First-principles data

We ran HSE06 on Y3Al3V2O12 (space group Ia-3d) and found that its formation energy per atom is -3.32 eV per atom.
When Li7BiTe2 (space group I4/mmm) is calculated with r2SCANh, the formation energy per atom is -0.99 eV per atom.